Simulation summary

Cu1 In1 O2 (No. 99), at the lattice parameters of CuGaO₂
functional: r2SCAN+rVV10
theoretical energy band gap: 0.00 eV

Fe2IrNi5 (I4/mmm), at 16 GPa
functional: revTPSS
magnetic moment per atom: 1.19 μ_B/atom

Ag2 Hg1 (No. 191), at the lattice parameters of Ag₂Bi
functional: PW91
D(E) averaged from about 0.2 eV below to about 0.2 eV above E_F: 0.394 states/eV per atom

Ba2 Si6 Sr1 (No. 164), -1.5% isotropic strain within the (101̄0) plane
functional: PET-OMAD-S (machine-learned potential)
volume per atom: 23.5 Å³/atom

antiperovskite Sc₃BPb
functional: PBE
lowest optical phonon frequency at Γ (imaginary shown as negative): 107.0 cm-1

FeZnCr4O8 (Cm)
functional: PBE+U
volume per atom: 11.0 Å³/atom

ScPb2TaO6 (P4/mmm), started as Pmmm
functional: SCAN
remark: doubtful: it includes the strain energy of another functional's geometry
ΔE (vs. P4/mmm phase): 0.01 meV per atom

ordered Ga₀.₅Al₀.₅Sb₀.₂₅P₀.₂₅As₀.₅ (No. 39), -4.5% isotropic strain within the (010) plane
functional: PBEsol
strain energy: 44.69 meV per atom
⟨σ_∥⟩ (tension positive): -6.670 GPa

Mo1 O9 Re2 (No. 123), -3% uniaxial strain parallel to [110]
functional: MACE-MPA-0 (machine-learned potential)
volume per atom: 13.7 Å³/atom

B2 MnHg
functional: MS2
remark: not the ground state
formation energy from the elements: 0.10 eV atom⁻¹
measured: formation enthalpy -0.0217 eV/atom

Cd2SeS (P-4m2), -1% uniaxial strain along [100]
functional: PBE+D3(BJ)
directionally averaged hole effective mass (harmonic mean): 0.217 mₑ

TiAl (P-6m2), -1.6% biaxial strain in the (11-20) plane
functional: EAM (force field)
volume per atom: 17.3 Å³/atom